r²SCAN, quasi-harmonic to first order run on Mg3HfNi8Ga4 [#221] finished: mean linear thermal expansion at 300 K by r2SCAN = 14.8 10⁻⁶/K, mean linear thermal expansion from 300 to 1000 K by r2SCAN = 15.6 10⁻⁶/K, mean Grüneisen parameter at 300 K by r2SCAN = 2.05, thermal pressure coefficient at 300 K by r2SCAN = 6.23 MPa/K
r²SCAN, quasi-harmonic to first order run on Cu3Si [#194] finished: mean linear thermal expansion at 300 K by r2SCAN = 16.8 10⁻⁶/K, mean linear thermal expansion from 300 to 1000 K by r2SCAN = 17.7 10⁻⁶/K, mean Grüneisen parameter at 300 K by r2SCAN = 2.40, thermal pressure coefficient at 300 K by r2SCAN = 7.98 MPa/K [experiment: Cu3Si (phase not stated): linear thermal expansion coefficient 14.6 10⁻⁶/K]